r2SCAN with HSE06 band edges gives a Ce-for-Li substitution (Ce$_{Li}$) in ferroelectric TaLiO$_3$ (space group R3c, No. 161) (remark: a charge may not be stable; less sure for a partly filled d or f shell; the host's gap is unsure; not checked against measurements) a transition level above valence band (+2/+1) of 5.04 eV and a transition level below conduction band (+2/+1) of 0.39 eV.